crystal & symmetry & system & theory & calculated band gap [eV] \\
\hline
cubic perovskite BaMoO3 & Pm-3m & +3.6% biaxial strain in the (001) plane & v2-sregTM & 0.00 \\